Task: estimate the r²SCAN result for W substituting for Al at the Σ3 (112)[1-10] symmetric tilt grain boundary in CsCl-type NiAl (substituting on the most open Al site, one solute atom per 0.80 nm²) (remark: not checked against measurements).
Answer: E_seg vs. substitutional solute in bulk NiAl (E_seg < 0: segregation favored) -0.08 eV